## Ba₃Lu₄O₉ [R3, #146]
DFT-r2SCAN results
refractive indices for light polarised (across c): 1.991
refractive indices for light polarised (along c): 2.027

## KB₅O₆(OH)₄·2H₂O [Aea2, #41]
r2SCAN and r2SCAN+rVV10 results
refractive indices for light polarised (along a): 1.503
refractive indices for light polarised (along b): 1.453
refractive indices for light polarised (along c): 1.442
measured: refractive index 1.436 (santite, at 589 nm, single value given for orthorhombic crystal)

## NaLa(SO₄)₂·H₂O [P3₁21, #152]
DFT-r2SCAN results
refractive indices for light polarised (across c): 1.579
refractive indices for light polarised (along c): 1.628
measured: refractive index 1.564 (single crystal, at 589 nm, in the basal plane), refractive index 1.586 (single crystal, at 589 nm, along c)

## AgMg₂AlS₄ [I4̄2m, #121]
DFT-r2SCAN results
refractive indices for light polarised (across c): 2.127
refractive indices for light polarised (along c): 2.069

## Cs₂LiVO₄ [Cmc2₁, #36]
DFT-r2SCAN results
refractive indices for light polarised (along a): 1.724
refractive indices for light polarised (along b): 1.706
refractive indices for light polarised (along c): 1.720

## CdGaON [Pca21]
DFT-r2SCAN results
refractive indices for light polarised (along a): 2.402
refractive indices for light polarised (along b): 2.375
refractive indices for light polarised (along c): 2.388

## Ba₃Sr₃As₄P₂ [P6̄2m, #189]
DFT-r2SCAN results
refractive indices for light polarised (across c): 2.496
refractive indices for light polarised (along c): 2.983

## FeSi₄P₄ [P1, #1]
DFT-r2SCAN results
refractive indices for light polarised (at θ = 44° from z and φ = −12° from x): 3.749
refractive indices for light polarised (at θ = 89° from z and φ = −102° from x): 3.799
refractive indices for light polarised (at θ = 46° from z and φ = 167° from x): 3.933